Simulation summary

Formula & Case & Method & ²⁵Mg quadrupolar coupling constant C$_{Q}$ [MHz] & Integrated spin magnetization in the atom's Voronoi volume [electrons] \\
\hline
periclase (MgO) & B-Na pair (B$_\text{Mg}$–Na$_\text{Mg}$), charge -1, spin 1/2, about Cs symmetry, nucleus: Mg with 6 O at 2.05 to 2.13 Å and 1 B at 2.53 Å, 2.53 Å from the atom with the most spin, mean of 2 alike & r2SCAN on HSE06 geometries & -1.57 & 0.007 \\